First-principles data

[r²SCAN+rVV10 with HSE06 band edges] 2D heterostructure MoₓW₁₋ₓTe₂ (x = 0.5)/ZrSeS (remark: unreliable, as it has next to no gap; this method failed a lab check: barrier for holes): hole barrier from the bottom layer into the top layer = -1.202 eV
[r²SCAN+rVV10] AlInAs₂ (100) [zincblende (110)]/As₂Se₃ (010): work per unit area to separate the interface into two free surfaces = 0.50 J m⁻², shortest distance across the interface = 2.47 Å, interfacial dipole energy = 0.23 eV
[r²SCAN+rVV10 with dielectric-dependent hybrid r²SCAN band edges] I-42d CdGeAs2(110) on P-4m2 InGaAs2(112) [zincblende (110)], fit 2 (remark: not checked against measurements): hole barrier from the film into the substrate = -0.04 eV, electron barrier from the substrate into the film = -0.17 eV
[r²SCAN+rVV10] tetragonal GeO₂ (100)/tetragonal BaTiO₃ (100): work per unit area to separate the interface into two free surfaces = 1.07 J m⁻², shortest distance across the interface = 1.81 Å, interfacial dipole energy = 1.27 eV
[r²SCAN+rVV10] film of CdSnP₂ (100) on AlInP₂ (001) [zincblende (100)], fit 4 (remark: not checked against measurements): hole barrier from the film into the substrate = 0.25 eV, electron barrier from the substrate into the film = -0.72 eV
[HSE06 with spin–orbit coupling] InₓAl₁₋ₓAs (x = 0.0625)–AlₓGa₁₋ₓAs (x = 0.875) heterointerface on a (110) AlP₀.₇₅Sb₀.₂₅ substrate: electron barrier from the first layer into the second layer = 0.059 eV, hole barrier from the first layer into the second layer = 0.007 eV, computed energy gap of the first layer = 1.871 eV, computed energy gap of the second layer = 1.937 eV
[r²SCAN+rVV10] Cu3Au(111) on BaSO4(100) (baryte structure): equilibrium interface separation deq = 1.70 Å
[r²SCAN+rVV10] Hf (101̄0)/ZnWO₄ (010): shortest distance across the interface = 2.05 Å, interfacial dipole energy = -0.24 eV
[r²SCAN+rVV10] AlF₃ (112̄0)/Au (110) (remark: this method missed its lab check): bulk static dielectric constant of the film material along the film normal = 4.74, clamped-ion bulk permittivity of the film material in the film thickness direction = 1.98
[r²SCAN with HSE06 band edges] Si (111) contacted by TaSi₂, with H segregation (remark: this method failed its lab check): electron Schottky barrier = 0.45 eV, hole Schottky barrier = 0.67 eV
[r²SCAN+rVV10] Zn₃Mo₂O₉ (001)/Li₃N (101̄0): work per unit area to separate the interface into two free surfaces = 1.64 J m⁻², shortest distance across the interface = 1.84 Å, interfacial dipole energy = 1.40 eV
[r²SCAN+rVV10 with HSE06 band edges] Rh (111) on BaO (001) (rock salt structure): electron Schottky barrier = 1.77 eV